DFT results

## AgCd2AlS4 (I-42m), Ag vacancy
DD-RSH-CAM results
remark: further charges may be stable
(+1/-1) CTL above the VBM: 0.69 eV
(+1/-1) CTL below the CBM: 2.45 eV

## monoclinic ZrO2 (P21/c), C on O's site next to Y on Zr's site
hybrid DFT (HSE06) results
remark: C_O–Y_Zr(+5) may not be converged
(+5/+3) CTL above the VBM: 2.53 eV
(+5/+3) CTL below the CBM: 2.68 eV

## Ba2In2O5 (Ima2), Sn on In's site, site 4a at 0 0 0.5
DD-RSH-CAM results
remark: further charges may be stable
(+1/0) CTL above the VBM: 3.25 eV
(+1/0) CTL below the CBM: 0.02 eV

## Bi3In5S12 (C2/m, #12), Mn_In defect, 4i site at (0.4, 0, 0.01)
hybrid DFT (HSE06) results
(+5/+4) CTL above the VBM: 0.46 eV
(+5/+4) CTL below the CBM: 1.63 eV
(+4/+3) CTL above the VBM: 0.57 eV
(+4/+3) CTL below the CBM: 1.53 eV

## MgBe2S3 (Cc, #9), V_S defect, Wyckoff site 4a, x = 0.36, y = 0.23, z = 0.63
DD-RSH-CAM results
remark: further charges may be stable
(+2/+1) CTL above the VBM: 2.77 eV
(+2/+1) CTL below the CBM: 2.11 eV
(+1/0) CTL above the VBM: 3.06 eV
(+1/0) CTL below the CBM: 1.82 eV
(0/-1) CTL above the VBM: 4.70 eV
(0/-1) CTL below the CBM: 0.18 eV

## ordered CuAlTe1.5S0.5 (C2, #5), Mg_Al defect
hybrid DFT (HSE06) results
(0/-1) CTL above the VBM: 0.06 eV
(0/-1) CTL below the CBM: 2.00 eV

## BiSb3Te6 (R-3m, #166), V_Bi defect
hybrid DFT (HSE06) results
(0/-1) CTL above the VBM: 0.00 eV
(0/-1) CTL below the CBM: 0.52 eV
(-1/-2) CTL above the VBM: 0.00 eV
(-1/-2) CTL below the CBM: 0.52 eV
(-2/-3) CTL above the VBM: 0.00 eV
(-2/-3) CTL below the CBM: 0.52 eV

## KCdSb (P4/nmm, #129), H_i defect
r2SCAN+rVV10 with HSE06 band edges results
(+1/0) CTL above the VBM: 0.36 eV
(+1/0) CTL below the CBM: 0.01 eV